Compound & System & Theory & Remark & Result \\
\hline
O vacancy near the interface of HfO$_2$/SiO$_2$ on Si(001) & 0.8 Å into the amorphous SiO2 from interface 3, the second interface of SiO2 with HfO2, at a site bonded to 2 Hf + 1 Si & hybrid DFT (HSE06) & one site in one model; one charge is only metastable; the defect moves or rebonds away from this site; not converged with the cell's size; this method missed its lab check & thermodynamic charge-state transition energy (+2/0) from the top of the silicon valence band -0.14 eV; (+2/0) charge transition level below the CBM of Si 1.26 eV; defect level (+2/0) above E$_V$ of a-HfO$_2$ 3.08 eV; CTL (+2/0) depth below the a-HfO$_2$ CBM 2.47 eV; defect level (+2/0) above E$_V$ of a-SiO$_2$ 3.71 eV; CTL (+2/0) depth below the a-SiO$_2$ CBM 3.76 eV \\
regular Si-Si bond with added H and OH near the interface of Si4O5N2 on Si(001) & 0.1 Å into the amorphous Si4O5N2 from interface 2 & hybrid DFT (HSE06) & one site in one model; one charge is only metastable; a lower structure may be missing; its depth differs with its charge; this method missed its lab check & thermodynamic charge-state transition energy (+2/0) from the top of the silicon valence band -0.34 eV; thermodynamic charge-state transition energy (+1/0) from the top of the silicon valence band -0.76 eV \\